Calculated properties

When a full inhibitor layer of butanethiol (bound by BuSH → C4H9S* + ½ H2) on bare Ru(0001) (1.57 nm² cell, 5.7 molecules per nm²) is calculated with r2SCAN+rVV10, the work function Φ is 2.86 eV.
We ran r2SCAN+rVV10 on Mo(110), with half a layer of O in threefold hollows (2×1), after adsorbing 3.6 Cl per nm² (1.12 nm² cell) (remark: a rebuilt layer, which a real surface needn't reach; this method missed its lab check on level shifts) and found that its work function Φ is 5.30 eV and its change in surface work function compared with the surface before modification is 0.13 eV.
We ran r2SCAN+rVV10 on a full inhibitor layer of trimethoxy(phenyl)silane (bound by SiPh(OMe)3 → SiC9H13O3* + ½ H2) on bare (111) face of copper (1.48 nm² cell, 2.0 molecules per nm²) (remark: the full layer is unfavourable at 200 °C and 100 Pa; this layer may not form) and found that its work function Φ is 3.17 eV.